{"compound": "ordered Ba₀.₅Sr₂.₅Au₂", "space_group": "C2/m, no. 12", "method": "r2SCAN", "plasma frequency [eV]": 2.55, "rms Fermi velocity [×10⁵ m/s]": 3.45, "resistivity times mean free path [×10⁻¹⁶ Ω m²]": 27.8, "lowest plasma frequency [eV]": 2.14, "highest plasma frequency [eV]": 2.95, "resistivity times mean free path along best axis [×10⁻¹⁶ Ω m²]": 22.0}
{"compound": "WPdPt", "space_group": "Imm2", "method": "r2SCAN", "plasma frequency [eV]": 5.56, "rms Fermi velocity [×10⁵ m/s]": 5.74, "resistivity times mean free path [×10⁻¹⁶ Ω m²]": 9.86, "lowest plasma frequency [eV]": 3.52, "highest plasma frequency [eV]": 7.39, "resistivity times mean free path along best axis [×10⁻¹⁶ Ω m²]": 5.94}